Computed values

Within r²SCAN, AgZn2InS4 (I-4) is found to have a magnetic moment of 0.00 μB per atom.
Within r²SCAN, BaIrAs (P213) is found to have a volume of 25.0 A^3/atom.
Within r²SCAN, InCo2Lu6 (Immm) is found to have a magnetic moment of 0.05 μB per atom.
Within HSE06+D3, CsPbBr3 (Pnma) is found to have a computed band-gap energy of 3.69 eV.
V2SiO4 (Pnma) was studied in r²SCAN+U, where its shear modulus G equals 69 GPa and its Young's modulus (Y) equals 178 GPa.
Within r²SCAN, the (10-10) surface of Al9NiCa (P6_3/mmc) (NM calculation) is found to have a work function Φ of 3.20 eV.
orthorhombic calcium zirconate (Pnma) was studied in derived from HSE06, and from the study of self-trapping (r²SCAN, with the carrier's self-interaction removed), with any spin-orbit correction, where its computed bandgap with any SOC correction, minus the depth of the electron polaron level equals 4.89 eV.
Within r²SCAN+rVV10, Au3F8 (P2_1/c) is found to have an E_f of -1.14 eV atom⁻¹.
SnIrU (P-62m) was studied in r²SCAN, where its E_f equals -0.66 eV atom⁻¹.
Within r²SCAN, TiLa31 (Pm-3m) is found to have a B0 of 20 GPa.
Within r²SCAN+rVV10, CaNb2O6 (calcium metaniobate) (Fm-3m) is found to have a calculated density of 4.41 g cm⁻³, a ΔE vs. competing phases of 150 meV atom⁻¹ and a cohesive energy Ec of 6.67 eV atom⁻¹. In the lab, CaNb2O6 (Pbcn) shows a density of 4.72 g/cm³.
Within RPA, on RPBE's structures, the (001) surface of Pd7Se2 (P2_1/c) is found to have an E_ads^RPA(OH) of 0.33 eV.
Within r²SCAN+rVV10, In7Sb24AsS48 (Cm) is found to have a calculated density of 4.24 g cm⁻³, a ΔE vs. competing phases of 109 meV atom⁻¹ and a cohesive energy Ec of 3.26 eV atom⁻¹.
The (10-11) surface of Zr6ON (R-3) was studied in r²SCAN, where its work function Φ equals 3.36 eV.
Within r²SCAN+rVV10, the (01-12) surface of MgBi2Ba3O9 (P-3m1) is found to have a surface formation energy of 1.09 J/m².
Within r²SCAN+rVV10, NaCuCO7S (P2_1) is found to have an E_f of -1.36 eV atom⁻¹.
Hf6C (P-31m) was studied in r²SCAN, where its surface energy γ of the lowest-energy face in its most stable termination equals 1.82 J/m² and its work function of the most stable termination of the lowest-energy surface equals 3.26 eV.
Within r²SCAN, the (02-21) surface of rhombohedral LaGaO3 (R-3c) is found to have a surface formation energy of 1.33 J/m².
A neutral Cu vacancy in lautite (CuAsS) (Pnma) (Cu-rich) was studied in r²SCAN, where its defect formation enthalpy ΔHf equals 0.40 eV.
Within r²SCAN, the (211) surface of AgAc (Pm-3m) is found to have a surface formation energy of 0.79 J/m².
The (001) surface of Sb3AsTe6 (P21/m) was studied in r²SCAN+rVV10, where its surface formation energy equals 0.23 J/m².
Within r²SCAN, Al3Fe8 (R-3m) is found to have an elongation of the equilibrium crystal shape of 1, an ECS flatness of 1, a Wulff-averaged surface energy of 2.20 J/m², a nanoparticle formation energy (size 5 nm) of 0.035 eV atom⁻¹ and a sphericity of the Wulff shape of 0.96.
BiTl7 (I4/mmm) was studied in r²SCAN+rVV10, where its shear modulus G equals 6 GPa and its Young's modulus (Y) equals 18 GPa.
Nb3TiC4 (Cmmm) was studied in r²SCAN (remark: 100% if the elements aren't told apart), where its largest {hkl} Wulff area fraction equals 66 %.
The (111) surface of BiO2 (bismuth dioxide) (C2/c) was studied in HSE06, as a correction to r²SCAN+rVV10 (remark: a learned potential puts a cut that couldn't be used 0.07 J/m² lower), where its HSE06 ionization potential equals 8.27 eV and its E_vac − EC (HSE06) equals 5.69 eV.
Cu4Ho3Ge4 (Immm) was studied in r²SCAN (remark: 4f moments left out), where its magnetic moment equals 0.00 μB per atom.
FeCd7Ag16Si8O32 (C2) was studied in r²SCAN (remark: the magnetic order is undecided), where its maximum magnetic moment on an individual atom equals 3.46 Bohr magnetons, its saturation magnetisation μ_0M_s equals 0.05 T and its lowest energy among non-FM spin configurations, referenced to FM equals -4 meV per magnetic atom.
Interstitial Ca in Zn3TeS2 (Cc) was studied in the study of a defect (r²SCAN, against HSE06's band edges), where its mid-gap defect formation energy in the most favourable chemical-potential limit equals 2.98 eV and its interstitial E_f at EF = Eg/2 (elemental chemical potential) equals 0.02 eV.
IrMgF6 (R-3) was studied in r²SCAN, where its E_f equals -2.48 eV atom⁻¹.
Within r²SCAN, Pt2B (P6_3/mmc) is found to have a volume of 12.8 A^3/atom.
Within r²SCAN, Dy6TlS4 (C2/m) (remark: 4f moments left out) is found to have a magnetic moment of 0.00 μB per atom.
Sn2ZnCdSb4 (I-4) was studied in r²SCAN+rVV10, where its B0 equals 47 GPa.